Calculated properties

Calculations on an extra Mo atom in amorphous Al3O3N (Fermi level at mid-gap) with DFT (r2SCAN) (remark: not checked against measurements; a learned potential made the glass; a higher charge may be more stable) yield a most stable charge state of 2 e.

With DFT (r2SCAN), we obtain for an extra Rh atom in amorphous silicon oxycarbide with 9% C and no H (Fermi level at mid-gap) (remark: not checked against measurements; the glass is a bond-switching model) a most stable charge state of 0.00 e.

Calculations on P substituting for C at the Si core of a 30° Shockley partial in SiC (silicon carbide) (space group F-43m) (Burgers vector 1/6⟨112⟩, line along ⟨110⟩, glide plane (111), core structure: glide set, with its core atoms paired along the line, one defect per 12.3 Å of line) with HSE06 on r2SCAN geometries (remark: not checked against measurements) yield an equilibrium charge state q at the dislocation core for E_F = E_VBM + E_g/2 of 1 e and a thermodynamically stable defect charge state in bulk, midgap Fermi level of 1 e.

Calculations on substitutional B on the Al site at the Al core of the undissociated 60° dislocation in AlAs (aluminum arsenide) (space group F-43m) (Burgers vector 1/2⟨110⟩, line along ⟨110⟩, glide plane (111), core structure: glide set, with a 5/7 ring and a single period, one defect per 16.1 Å of line) with HSE06 on r2SCAN geometries (remark: not checked against measurements) yield an equilibrium charge state q at the dislocation core for E_F = E_VBM + E_g/2 of 0.00 e, a thermodynamically stable defect charge state in bulk, midgap Fermi level of 0.00 e and a (0/-1) transition level above the bulk valence band maximum for the defect at the dislocation core of 1.43 eV.

Calculations on interstitial Ni in amorphous HfSiO₄ (Fermi level at mid-gap) with r2SCAN+rVV10 on r2SCAN geometries (remark: not checked against measurements; a learned potential made the glass) yield a most stable charge state of 1 e.

With HSE06 on r2SCAN geometries, we obtain for Cu substituting for In at the P core of a 30° Shockley partial in InP (indium phosphide) (space group F-43m) (Burgers vector 1/6⟨112⟩, line along ⟨110⟩, glide plane (111), core structure: glide set, with its core atoms paired along the line, one defect per 16.7 Å of line) (remark: not checked against measurements) an equilibrium charge state q at the dislocation core for E_F = E_VBM + E_g/2 of -1 e, a thermodynamically stable defect charge state in bulk, midgap Fermi level of -2 e, an ε(0/-1) − E_VBM in the bulk of 0.21 eV and an ε(-1/-2) − E_VBM in the bulk of 0.65 eV.

With DFT (r2SCAN), we obtain for interstitial In in amorphous La₂O₃ (Fermi level at mid-gap) (remark: not checked against measurements; a learned potential made the glass) a most stable charge state of 1 e.

Calculations on interstitial sodium at an a-type threading edge dislocation (TED) in GaN (gallium nitride) (space group P6₃mc) (Burgers vector 1/3⟨11-20⟩, line along [0001], glide plane (1-100), core structure: 5/7 ring, one defect per 10.4 Å of line) with HSE06 on r2SCAN geometries (remark: not checked against measurements) yield a lowest-formation-energy charge state in the dislocation core, E_F − E_V = 51% of E_g of 1 e, an equilibrium charge state q in the bulk for E_F = E_VBM + 51% of E_g of 1 e, a (+1/0) transition level above the bulk valence band maximum for the defect at the dislocation core of 1.89 eV and a (0/-1) transition level above the bulk valence band maximum for the defect at the dislocation core of 2.36 eV.

Calculations on an extra cesium atom in porous organosilicate glass (SiCOH) with a 2:3 methyl-to-Si ratio (Fermi level at mid-gap) with DFT (r2SCAN) (remark: not checked against measurements; the glass is a bond-switching model) yield a most stable charge state of 1 e.

Calculations on interstitial Ru in amorphous GeO₂ (Fermi level at mid-gap) with r2SCAN+rVV10 on r2SCAN geometries (remark: not checked against measurements; a learned potential made the glass; a higher charge may be more stable) yield a most stable charge state of 1 e.

With HSE06 on r2SCAN geometries, we obtain for interstitial Li at the P core of the 30° Shockley partial in GaP (space group F-43m) (Burgers vector 1/6⟨112⟩, line along ⟨110⟩, glide plane (111), core structure: glide set, with its core atoms paired along the line, one defect per 15.4 Å of line) (remark: not checked against measurements) an equilibrium charge state q at the dislocation core for E_F = E_VBM + E_g/2 of -1 e and a thermodynamically stable defect charge state in bulk, midgap Fermi level of 1 e.

With HSE06 on r2SCAN geometries, we obtain for Ca_Al at an a-type edge threading dislocation in AlN (aluminum nitride) (space group P6₃mc) (Burgers vector 1/3⟨11-20⟩, line along [0001], glide plane (1-100), core structure: 4 ring, one defect per 10.0 Å of line) (remark: not checked against measurements) an equilibrium charge state q at the dislocation core for E_F = E_VBM + E_g/2 of -1 e, a thermodynamically stable defect charge state in bulk, midgap Fermi level of -1 e, a (+1/0) transition level above the bulk valence band maximum for the defect at the dislocation core of 0.55 eV, a (0/-1) transition level above the bulk valence band maximum for the defect at the dislocation core of 1.01 eV, an ε(+1/0) − E_VBM in the bulk of 0.37 eV and an ε(0/-1) − E_VBM in the bulk of 0.99 eV.